Simulation summary

Compound	Symmetry	Functional	F_vib including zero-point energy at 50 K [meV per atom]	F_vib including zero-point energy at 100 K [meV per atom]	F_vib including zero-point energy at 200 K [meV per atom]	F_vib including zero-point energy at 298 K [meV per atom]	F_vib including zero-point energy at 600 K [meV per atom]	F_vib including zero-point energy at 1000 K [meV per atom]
BaGd2Se4	Pnma, No. 62	r2SCAN+rVV10	21	15	-11	-49	-209	-480